Simulation summary

We ran r2SCAN+rVV10 on the reaction SiH4(g) → SiH3* + H* (dissociative adsorption) at the two atoms of one dimer (bare Ge and bare Ge) on clean Si(001)-2×1, with its top two layers of Ge (2.36 nm² cell) and found that its d(Si-Ge) of the new bond, product is 2.37 Å and its d(H-Ge) of the new bond, product is 1.54 Å.
When the reaction SiH2Cl2(g) + H* → SiHCl2* + H2(g) (exchange with a surface group; the two bonds swap partners) at a surface Ge atom on H-covered Ge(111) (1.25 nm² cell) is calculated with r2SCAN+rVV10, the d(Si-Ge) of the new bond, product is 2.37 Å.